Simulation summary

We ran SevenNet-l3i5 (machine-learned potential) on Al2Nb3Ti3C4 (P-3m1) (biaxially strained by +1.5% in the (10-10) plane) and found that its cell volume per atom is 14 Å3/atom.

When HgNiLaSi (Cmmm) (biaxially strained by -1% in the (001) plane) is calculated with DFT (PBE), the cell volume per atom is 21 Å3/atom.

When GaAl2NAs2 (P3m1) is calculated with PET-OMAD-S (machine-learned potential), the cell volume per atom is 18 Å3/atom.

When AuPt (R-3m) (biaxially strained by -1.6% in the (0001) plane) is calculated with PET-OMAD-S (machine-learned potential), the cell volume per atom is 16 Å3/atom.